DFT results

TaNi5 (F-43m, cubic), uniaxial [111] strain of +1.2% / DFT-r2SCAN / lowest optical-branch frequency at the BZ center (negative for an imaginary mode) 102.1 cm⁻¹
Mg2TiO4 (Pbam, orthorhombic) / DFT-PBEsol / lowest optical-branch frequency at the BZ center (negative for an imaginary mode) -52.95 cm⁻¹
Rb2AgNbO4 (I-42m), on the lattice of Rb2KNbO4 / DFT-r2SCAN / lowest optical-branch frequency at the BZ center (negative for an imaginary mode) -96.88 cm⁻¹
In2Ga3AlP6 (P3m1, trigonal) / DFT-r2SCAN / lowest optical-branch frequency at the BZ center (negative for an imaginary mode) 42.09 cm⁻¹ / isotropic average of the lattice thermal conductivity tensor at 300 K 37.70 W m-1 K-1 / in-plane (⊥ c) lattice thermal conductivity at 300 K 44.16 W m-1 K-1 / κ_l,avg (300 K, no isotope scattering) 38.51 W m-1 K-1
Mg2Si2GeO8 (C2) / DFT-r2SCAN / lowest optical-branch frequency at the BZ center (negative for an imaginary mode) 203.8 cm⁻¹ / average high-frequency dielectric constant 3.052 / mean long-wavelength refractive index 1.747
InAsO4 (I41/amd) / DFT-PBEsol / lowest optical-branch frequency at the BZ center (negative for an imaginary mode) 60.02 cm⁻¹ / average high-frequency dielectric constant 4.136 / mean long-wavelength refractive index 2.034 / Δn (n_e − n_o) 0.147
Pb5Se4Te (C2/m, monoclinic), uniaxial [001] strain of +1.5% / GFN1-xTB (tight binding) / lowest optical-branch frequency at the BZ center (negative for an imaginary mode) -60.62 cm⁻¹
MgCaO2 (R-3m, rhombohedral), (0001) in-plane biaxial strain of -1.6% / r²SCAN+D3(BJ) / lowest optical-branch frequency at the BZ center (negative for an imaginary mode) 226.8 cm⁻¹ / average high-frequency dielectric constant 3.384 / mean long-wavelength refractive index 1.840 / Δn (n_e − n_o) 0.011
SnGe (P-3m1, trigonal) / optB88-vdW / lowest optical-branch frequency at the BZ center (negative for an imaginary mode) 35.42 cm⁻¹
Li2Ga2SSe3 (C2, monoclinic) / SevenNet-0 (machine-learned potential) / lowest optical-branch frequency at the BZ center (negative for an imaginary mode) 72.99 cm⁻¹
BaLa2O4 (Fd-3m, cubic) / DFT-PBEsol / lowest optical-branch frequency at the BZ center (negative for an imaginary mode) 68.38 cm⁻¹ / average high-frequency dielectric constant 4.039 / isotropic average of the lattice thermal conductivity tensor at 300 K 7.391 W m-1 K-1 / κ_l,avg (300 K, no isotope scattering) 7.402 W m-1 K-1 / mean long-wavelength refractive index 2.010 / Δn (n_e − n_o) 0.000
ZrSi2-type HfGe2, (010) in-plane biaxial strain of -3% / MACE-MPA-0 (machine-learned potential) / lowest optical-branch frequency at the BZ center (negative for an imaginary mode) 75.86 cm⁻¹
In4GaPAs4 (Imm2, orthorhombic) / DFT-PBEsol / lowest optical-branch frequency at the BZ center (negative for an imaginary mode) 42.30 cm⁻¹
WPtCuZn (F-43m, cubic) / GAM / lowest optical-branch frequency at the BZ center (negative for an imaginary mode) 131.2 cm⁻¹
Sr2CrNbO6 (C2/m, monoclinic), under an applied pressure of 6 GPa / DFT-r2SCAN (remark: not the ground state) / lowest optical-branch frequency at the BZ center (negative for an imaginary mode) 42.11 cm⁻¹
SrScAgS3 (Cmcm, orthorhombic) / DFT-HSE06 / lowest optical-branch frequency at the BZ center (negative for an imaginary mode) 44.53 cm⁻¹
Ti6Al2C (P4/mmm) / DFT-HSE06 / lowest optical-branch frequency at the BZ center (negative for an imaginary mode) 153.5 cm⁻¹
L10 FePt, under an applied pressure of 12 GPa / DFT (LDA) / lowest optical-branch frequency at the BZ center (negative for an imaginary mode) 187.6 cm⁻¹
Sr6S5Se (C2/m, monoclinic), (001) in-plane biaxial strain of +0.75% / MACE-MPA-0 (machine-learned potential) / lowest optical-branch frequency at the BZ center (negative for an imaginary mode) 85.77 cm⁻¹
C2HgN2 (I-42d, tetragonal), under an applied pressure of 0.5 GPa / PET-OMAD-S+D3(BJ) (machine-learned potential) / lowest optical-branch frequency at the BZ center (negative for an imaginary mode) 35.46 cm⁻¹
Ta2AgCl12 (P-1) / r²SCAN+D3(BJ) / lowest optical-branch frequency at the BZ center (negative for an imaginary mode) 39.00 cm⁻¹
TaAu2 (I4/mmm, tetragonal) / HISS / lowest optical-branch frequency at the BZ center (negative for an imaginary mode) 123.0 cm⁻¹
BaHfAs2O8 (C2/m), on the lattice of BaHfP2O8 / DFT-r2SCAN / lowest optical-branch frequency at the BZ center (negative for an imaginary mode) -56.23 cm⁻¹ / average high-frequency dielectric constant 3.111 / mean long-wavelength refractive index 1.764
LaRu2B2 (Fddd, orthorhombic) / SevenNet-l3i5 (machine-learned potential) / lowest optical-branch frequency at the BZ center (negative for an imaginary mode) 68.83 cm⁻¹